Calculated properties

We ran HSE on a Si dangling bond (backed by three Si) with P in place of the Si near the interface of nitrided SiO2 on Si(001) (at a depth of 1.4 Å in the Si from interface 1) (remark: one site in one model; not checked against measurements) and found that its passivation reaction energy (negative if exothermic) exchanging atoms with black P and Si (Fermi level at mid-gap of Si) is -1.49 eV.